LiMg₃Gd₄Cd₄ (Amm2); PBE+U; formation energy -0.2 eV per atom
wolframite-type ScTaO₄; RPBE (remark: doubtful: it includes the strain energy of another functional's geometry); formation energy -3.0 eV per atom
TiCuAl₂ (Pmn2₁); PET-OMat-S (machine-learned potential); formation energy -0.3 eV per atom
Pb₅Ge₁₁ (P3m1); r2SCAN; formation energy 0.2 eV per atom
ordered Cd₀.₅Zn₀.₅O (P3m1); PBEsol (remark: doubtful: it includes the strain energy of another functional's geometry); formation energy -1.2 eV per atom
WS₃ (P4/nmm); PBEsol; formation energy -0.1 eV per atom
SnWO₅ (Pmm2); PBE (remark: doubtful: it includes the strain energy of another functional's geometry); formation energy -1.8 eV per atom
MoReTe₄ (P6̄m2); PET-OMAD-S (machine-learned potential) (remark: doubtful: it includes the strain energy of another functional's geometry); formation energy 0.0 eV per atom
Sr2HfZrO6 (P4/mmm); PBE (remark: doubtful: it includes the strain energy of another functional's geometry); formation energy -3.4 eV per atom
Pd4GeSn (P-6m2); r2SCAN; formation energy -0.4 eV per atom
Nb₂Ti₂CN (Pm); MACE-MPA-0 (machine-learned potential); formation energy -0.9 eV per atom
TaMo₂C₃ (P6̄m2); PBE; formation energy -0.2 eV per atom